## AlGa3Zn3 (P6_3/m)
r2SCAN meta-GGA results
spectral width of the indefinite-permittivity range: 0.00 eV
⟨ε2^inter⟩ (800–2500 nm): 110

## Ca3La3Pt4 (Amm2)
r2SCAN meta-GGA results
spectral width of the indefinite-permittivity range: 0.00 eV
⟨ε2^inter⟩ (800–2500 nm): 36

## Ti8Zn (I4/mmm)
r2SCAN meta-GGA results
spectral width of the indefinite-permittivity range: 0.00 eV
⟨ε2^inter⟩ (800–2500 nm): 49

## Cu4HfZn4 (I4/mmm)
r2SCAN meta-GGA results
spectral width of the indefinite-permittivity range: 0.00 eV
⟨ε2^inter⟩ (800–2500 nm): 39

## BaGe2PtRh (I-4m2)
r2SCAN meta-GGA results
spectral width of the indefinite-permittivity range: 0.00 eV
⟨ε2^inter⟩ (800–2500 nm): 24

## Au2YZn2 (I4/mmm)
r2SCAN meta-GGA results
spectral width of the indefinite-permittivity range: 0.00 eV
⟨ε2^inter⟩ (800–2500 nm): 27

## YNi4As2 (P42/mnm)
r2SCAN meta-GGA results
spectral width of the indefinite-permittivity range: 0.00 eV
⟨ε2^inter⟩ (800–2500 nm): 39

## CaPd3Sb (Imma)
r2SCAN meta-GGA results
spectral width of the indefinite-permittivity range: 0.00 eV
⟨ε2^inter⟩ (800–2500 nm): 29

## InZn2 (P6_3/mmc)
r2SCAN meta-GGA results
spectral width of the indefinite-permittivity range: 0.00 eV
⟨ε2^inter⟩ (800–2500 nm): 95

## BaGeNiSn2 (I4mm)
r2SCAN meta-GGA results
spectral width of the indefinite-permittivity range: 0.00 eV
⟨ε2^inter⟩ (800–2500 nm): 32

## Ca8Ga2Ir (C2/m)
r2SCAN meta-GGA results
spectral width of the indefinite-permittivity range: 0.00 eV
⟨ε2^inter⟩ (800–2500 nm): 26

## LaMg4Si2 (P4_2/mnm)
r2SCAN meta-GGA results
spectral width of the indefinite-permittivity range: 0.00 eV
⟨ε2^inter⟩ (800–2500 nm): 31

## Au5InZn4 (P4/mmm)
r2SCAN meta-GGA results
spectral width of the indefinite-permittivity range: 0.00 eV
⟨ε2^inter⟩ (800–2500 nm): 33

## GaGe4Pt3Sr2 (P-4m2)
r2SCAN meta-GGA results
spectral width of the indefinite-permittivity range: 0.00 eV
⟨ε2^inter⟩ (800–2500 nm): 32

## MnNi2 (Cmcm)
r2SCAN meta-GGA results
spectral width of the indefinite-permittivity range: 0.00 eV
⟨ε2^inter⟩ (800–2500 nm): 26

## Ag2Ba (I4_1/amd)
r2SCAN meta-GGA results
spectral width of the indefinite-permittivity range: 0.00 eV
⟨ε2^inter⟩ (800–2500 nm): 26

## CuTi4Zn5 (P4/mmm)
r2SCAN meta-GGA results
spectral width of the indefinite-permittivity range: 0.00 eV
⟨ε2^inter⟩ (800–2500 nm): 29

## Au5Sb2Sr (Immm)
r2SCAN meta-GGA results
spectral width of the indefinite-permittivity range: 0.00 eV
⟨ε2^inter⟩ (800–2500 nm): 29

## In4NiRh3 (I4/mmm)
r2SCAN meta-GGA results
spectral width of the indefinite-permittivity range: 0.00 eV
⟨ε2^inter⟩ (800–2500 nm): 19

## Mo3V4W4 (I4/mmm)
r2SCAN meta-GGA results
spectral width of the indefinite-permittivity range: 0.00 eV
⟨ε2^inter⟩ (800–2500 nm): 41

## Cu2Sr2Zn3 (C2/m)
r2SCAN meta-GGA results
spectral width of the indefinite-permittivity range: 0.00 eV
⟨ε2^inter⟩ (800–2500 nm): 35

## Rh5Zn3 (Cmmm)
r2SCAN meta-GGA results
spectral width of the indefinite-permittivity range: 0.00 eV
⟨ε2^inter⟩ (800–2500 nm): 67

## Al6Ga2Mn (P-62m)
r2SCAN meta-GGA results
spectral width of the indefinite-permittivity range: 0.00 eV
⟨ε2^inter⟩ (800–2500 nm): 71

## Rh3Sb4Sr2Zn (P-4m2)
r2SCAN meta-GGA results
spectral width of the indefinite-permittivity range: 0.00 eV
⟨ε2^inter⟩ (800–2500 nm): 27

## ZnIn2Ga (P4/mmm)
r2SCAN meta-GGA results
spectral width of the indefinite-permittivity range: 0.00 eV
⟨ε2^inter⟩ (800–2500 nm): 71

## NdRhGe2 (Cmcm)
r2SCAN meta-GGA results
spectral width of the indefinite-permittivity range: 0.00 eV
⟨ε2^inter⟩ (800–2500 nm): 22

## BaSrAgZn (Amm2)
r2SCAN meta-GGA results
spectral width of the indefinite-permittivity range: 0.00 eV
⟨ε2^inter⟩ (800–2500 nm): 36

## Al2Ca2LaNi4 (C2/m)
r2SCAN meta-GGA results
spectral width of the indefinite-permittivity range: 0.00 eV
⟨ε2^inter⟩ (800–2500 nm): 33

## RhSr3 (Cmcm)
r2SCAN+rVV10 results
spectral width of the indefinite-permittivity range: 0.00 eV
⟨ε2^inter⟩ (800–2500 nm): 24

## Bi2MgO5 (Cmcm)
r2SCAN meta-GGA results
spectral width of the indefinite-permittivity range: 1.00 eV
⟨ε2^inter⟩ (800–2500 nm): 1.5

## CMgPdRh2 (P4/mmm)
r2SCAN meta-GGA results
spectral width of the indefinite-permittivity range: 0.00 eV
⟨ε2^inter⟩ (800–2500 nm): 38

## Ba2In7Zn (P-4m2)
r2SCAN meta-GGA results
spectral width of the indefinite-permittivity range: 0.00 eV
⟨ε2^inter⟩ (800–2500 nm): 25